At the HSE level, NiCo$_{3}$O$_{8}$ (C2/m) shows a theoretical energy gap of 2.51 eV. According to r²SCAN, Mg2RhSi (P63/mmc) has an elastic shear modulus of 66.7 GPa, a modulus of elasticity of 164 GPa, a Poisson's ratio of 0.23, a ρ of 4.47 g/cm^3, a bulk modulus of elasticity of 92.5 GPa and a universal elastic anisotropy (A$_{U}$) of 0.34.